First-principles data

- β1-AlCu₃, substitutional Ge on the Al site (Ge_Al), 1-in-8 replacement: rev-vdW-DF2 (remark: doubtful: it includes the strain energy of another functional's geometry) substitution energy 0.88 eV
- Hf2Ti3Nb3C4 (space group P3m1), N substituting for C (site 3 of 4), 1 in 16: GGA-PBEsol substitution energy -1.63 eV
- ordered In₀.₆₂₅Ga₀.₃₇₅P (space group P1), substitutional Pb on the In site (Pb_In) (site 1 of 5), 1-in-10 replacement: HSE06 substitution energy 1.96 eV
- GaSc₂Y₂N₅ (space group R3m), substitutional Pb on the Sc site (Pb_Sc) (site 2 of 2), 1-in-6 replacement: GGA-PBEsol substitution energy 6.81 eV
- ordered PbSe₀.₅Te₀.₅ (space group P2/m), substitutional S on the Se site (S_Se) (site 2 of 2), 1-in-6 replacement: HSE06 substitution energy 0.18 eV
- CaMgY2 (space group P4mm), W substituting for Ca, 1 in 8: HSE06 substitution energy 3.13 eV
- Cd₂MgSeTe₂ (space group P1), substitutional Sb on the Se site (Sb_Se) (next to 2 Cd and 2 Mg), 1-in-6 replacement: SevenNet-0 (machine-learned potential) substitution energy 1.44 eV
- Bi₂Sr₂O₅ (space group P2₁/m), substitutional Zn on the Bi site (Zn_Bi) (site 2 of 2), 1-in-8 replacement: optPBE-vdW (remark: doubtful: it includes the strain energy of another functional's geometry) substitution energy 1.35 eV
- YPdSn (space group P31m), Ni substituting for Pd (next to 6 Sn and 3 Y), 1 in 9: GGA-PBEsol substitution energy 0.64 eV
- ordered Ta₀.₅Nb₀.₅P (space group C2), substitutional Zr on the Ta site (Zr_Ta) (site 2 of 2), 1-in-9 replacement: MACE-MPA-0 (machine-learned potential) substitution energy -0.60 eV
- B2 CoTi (space group Pm3̄m), substitutional Mo on the Ti site (Mo_Ti), 1-in-16 replacement: PET-OMat-S (machine-learned potential) substitution energy 1.10 eV
- stannite-type CZTSe, substitutional Zr on the Cu site (Zr_Cu), 1-in-10 replacement: GGA-PBEsol substitution energy -0.63 eV